First-principles data

crystal, system, functional, remark, EA [eV]
ordered Sn0.75Ge0.25S, two-dimensional crystal, HSE06@PBE, doubtful, 3.34
Mo3S5Te, two-dimensional crystal, DFT (PBE), doubtful, 3.71